* RhPS (P2₁3): hybrid DFT (HSE06) computed least direct gap 2.46 eV, computed band gap with spin-orbit coupling 2.21 eV